First-principles data

LDA run on Pd3PtCu4 (Im-3m, No. 229) (remark: doubtful: the average over energy may be far from the value at the Fermi level itself, and can even change the other way) finished: N(E) within ~0.4 eV of E_F = 1.180 states/eV per atom
HSE06 run on Cd6SO5 (R3) finished: mean atomic volume = 17.7 Å³/atom
optB88-vdW run on Sc3In3AlN7 (R3m, No. 160), Ti dopant on a Sc site (site 1 of 3), 1/9 substitution (remark: doubtful: it includes the strain energy of another functional's geometry) finished: substitution energy = 0.93 eV
LDA run on PtPd2Te3Se3 (R3, No. 146), nanosheet, 1-layer (remark: doubtful) finished: ionization energy = 4.75 eV
r²SCAN run on Cs3K2AgSb2 (R-3m) (remark: doubtful) finished: directional harmonic mean hole mass ⟨1/m_h*⟩⁻¹ = 1.242 mₑ
r²SCAN run on CaPd2Au4 (I4/mmm, No. 139), Cd dopant on a Pd site, 1/8 substitution finished: substitution energy = -0.46 eV
HSE06 run on Ga6AlP4As3 (Imm2, No. 44), Sn dopant on a P site (site 2 of 4), 1/8 substitution finished: calculated largest energy gap near the Fermi level = 1.093 eV, calculated occupied-unoccupied gap = 0.000 eV
PBEsol+DMFT run on IrRhAl2 (Fm-3m, No. 225), (110) facet, d_slab = 4.2 Å finished: largest long-lived d-shell local moment in the paramagnetic state = 0.078 Bohr magnetons, instantaneous d-shell moment (maximum over sites) = 1.118 Bohr magnetons, quasiparticle mass renormalisation = 1.056
r²SCAN+SOC run on PtSnS (Pca2_1, No. 29), neutral interstitial Xe atom, relative to the pure elements, supercell of 24 atoms (remark: doubtful: it includes the strain energy of another functional's geometry) finished: defect formation energy = 10.33 eV
WC run on Pb3S2Se (P2_1/m, No. 11), (010) facet, d_slab = 6.0 Å finished: electron affinity χ = 2.97 eV
GGA-PBEsol run on MnPt7Ge2Bi2 (I4/mmm, No. 139) finished: N(E) within ~0.4 eV of E_F = 0.544 states/eV per atom, near-E_F spin polarization = 17.52 %, maximum site-projected spin moment = 3.548 Bohr magnetons
r²SCAN run on ZrTi2Mn (P4/mmm), (110) surface, 6.4 Å film finished: work function φ = 4.16 eV